{"formula": "Ge₄La₂MnZn₃", "sg": "P4̄m2", "case": "Mnᵢ⁰ center, 30-atom cell", "xc": "r2SCAN+rVV10", "N(E) within ~0.4 eV of E_F [states/eV per atom]": 0.347, "spin polarization P close to the Fermi level [%]": -29.80, "net μ_spin per cell [μB]": 13.66, "maximum local spin moment [μB]": 3.939}
{"formula": "CrGaO₆V₂", "sg": "R3", "case": "Pb_V center (site 1 of 2), 1 in 8", "xc": "DFT-PBEsol", "N(E) within ~0.4 eV of E_F [states/eV per atom]": 0.443, "spin polarization P close to the Fermi level [%]": 95.72, "net μ_spin per cell [μB]": 1, "maximum local spin moment [μB]": 2.203}
{"formula": "Y2OS2", "sg": "P21/c", "case": "I substituting for S (5-fold site), 1 in 16", "xc": "DFT-r2SCAN", "a [Å]": 8.395, "b-axis length [Å]": 6.915, "c-axis lattice parameter [Å]": 6.880, "average distance from the dopant site to its 5 nearest neighbors [Å]": 3.060, "relative change in mean atomic volume [%]": 2.062}
{"formula": "MnCu2Ga", "sg": "Fm-3m", "case": "(110) surface, 6.2 Å film", "xc": "DFT-HSE06", "work function Φ [eV]": 4.58}
{"formula": "AsCaClZn", "case": "Se_Cl center in a sheet, 1 in 8", "xc": "DFT-PBEsol", "remark": "doubtful: the moment doesn't fit the electron count, so bands are partly filled on this k-mesh", "theoretical width of the largest electronic gap close to E_F [eV]": 0.858, "theoretical HOMO-LUMO energy gap ΔE_HL [eV]": 0.000}
{"formula": "AlCaCu", "sg": "I4/mmm", "xc": "DFT-r2SCAN", "remark": "doubtful: it includes the strain energy of another functional's geometry", "formation enthalpy [eV per atom]": -0.27}
{"formula": "Cs₂SiZn", "sg": "Cmcm", "case": "Cuᵢ⁰ center, 32-atom cell", "xc": "DFT-PBEsol", "net μ_spin per cell [μB]": 0.999, "maximum local spin moment [μB]": 0.078}
{"formula": "AgCNO", "sg": "P2₁/m", "xc": "r2SCAN+D3(BJ)", "direction-averaged hole mass m_h (harmonic mean) [mₑ]": 1.605}
{"formula": "NbRu₆Ta₂Ti₃", "sg": "Fmm2", "case": "Hf_Ti center (site 3 of 3), 1 in 6", "xc": "r2SCAN+D3(BJ)", "N(E) within ~0.4 eV of E_F [states/eV per atom]": 1.004}
{"formula": "B₂S₂SeTe", "sg": "P1̄", "xc": "r2SCAN+D3(BJ)", "direction-averaged hole mass m_h (harmonic mean) [mₑ]": 0.669}
{"formula": "Ge₂MnNiSr", "sg": "I4̄m2", "case": "(100)-oriented surface, 6.2 Å film", "xc": "DFT-r2SCAN", "theoretical E_g [eV]": 0.00}
{"formula": "CoSn4", "sg": "Ccce", "xc": "DFT-r2SCAN", "remark": "doubtful", "N(E) within ~0.4 eV of E_F [states/eV per atom]": 0.456}
{"formula": "Co₂Cu₄GeO₁₀Si", "sg": "Cm", "xc": "MS-PBEl", "net magnetic moment μ [μ_B/atom]": 0.49}
{"formula": "RuSeTe", "sg": "P2₁/c", "case": "(100)-oriented surface, 12.3 Å film", "xc": "HISS+SOC", "IP [eV]": 5.43}
{"formula": "Cd₂Hg₂SeTe₃", "sg": "Pm", "case": "Mn_Cd center (next to 1 Se and 3 Te), 1 in 8", "xc": "DFT-r2SCAN", "a [Å]": 7.879, "b-axis length [Å]": 4.574, "c-axis lattice parameter [Å]": 7.905, "average distance from the dopant site to its 4 nearest neighbors [Å]": 2.697, "relative change in mean atomic volume [%]": -0.714}
{"formula": "BaCuSe₃Y", "sg": "P2₁/m", "xc": "DFT-PBEsol", "mean separation ⟨d⟩ between copper and its 6 closest neighbors [Å]": 2.577}